Computed values

When a neutral Se vacancy (V(Se)) (next to 3 Sn) in a sheet of PbSe₂SnTe (supercell size: 35 atoms, reference: pure elements) is calculated with GGA-PBE, the defect formation enthalpy ΔHf is 0.6 eV.